Calculated properties

## C2 Ga1 Sn1 Ti4 (space group #187)
r2SCAN results
Drude plasma frequency: 3.73 eV
RMS Fermi velocity: 4.95 ×10⁵ m/s
electrical resistivity times electron MFP: 17.9 ×10⁻¹⁶ Ω m²
plasma frequency along the direction where it is lowest: 2.80 eV
largest principal plasma frequency: 4.12 eV
electrical resistivity times electron mean free path (ρ·λ) for transport along the best axis: 14.5 ×10⁻¹⁶ Ω m²

## SrFe(AsO4)2 (space group C2/m)
r2SCAN+U results
splitting between the top valence band and the next same-spin band: 0.05 eV